Calculated properties

The (100) face of alpha-cristobalite silica (P41212, no. 92) (10.1 Å film) was studied in r2SCAN+D4 (remark: doubtful: it includes the strain energy of another functional's geometry), where its E_surf equals 2.2 J m⁻². Experimentally, SiO2 (phase not stated) has a mean surface energy of 0.3 J/m².
trigonal Zn3SeTe2 (P3m1, no. 156) was studied in Stillinger-Weber (force field), where its isotropic shear modulus μ (Hill approximation) equals 28.30 GPa, its VRH-averaged elastic modulus E equals 74.76 GPa, its elastic constant C11 equals 114.6 GPa, its elastic constant C12 equals 54.23 GPa, its elastic constant C13 equals 45.31 GPa and its elastic constant C33 equals 107.5 GPa.
Within DFT-PBE, rhombohedral Sc4O3Se3 (R32, no. 155) is found to have a Debye temperature ΘD from the average sound velocity of 384.1 K.
A (010)-oriented film of GaAl2As3 (about 12 Å thick ({110} on the underlying cubic axes), with P for the outermost As) was studied in PW91, where its electron affinity (EA) equals 4.2 eV.
trigonal Si4GeC3 (P3m1, no. 156) was studied in AM05 (remark: doubtful: it includes the strain energy of another functional's geometry), where its energy of mixing ΔE_mix (reference states: SiC and SiGe, both in space group P63mc) equals 243.4 meV per atom.
Within optB88-vdW, a nanosheet of rhombohedral GeIn2Te4 (R-3m, no. 166) (1 layer) is found to have an electron work function of 5.2 eV.
rhombohedral InAlCTe (R3m, no. 160) was studied in revTPSS, where its mh* (harmonic average over directions) equals 0.154 m_e.
Within DFT-PBE, a neutral Ni-on-Ta antisite (NiTa) in cubic TiTaNi4 (F-43m, no. 216) (24-atom cell, from the pure elements) is found to have an energy of formation of -0.3 eV.